formula  space group  system  functional  result
orthorhombic ordered Hf0.5Ti1.5N  Amm2, #38  -  PBEsol  heat of formation -1.4 eV/atom
trigonal SrGaAs  P3m1, #156  -  revTPSS  volume per atom 26 Å3/atom
trigonal KCaBiI6  P312, #149  +1.6% (0001) biaxial strain, out-of-plane dimension fixed  r2SCAN  average nearest-neighbor distance ⟨d_NN⟩ 3.172 Å; distance from bismuth to the closest atom in its first coordination shell 3.112 Å; d_max from Bi to its first coordination shell 3.112 Å
InGaAlSb3  C2221  -  mTASK  calculated energy gap 1.2 eV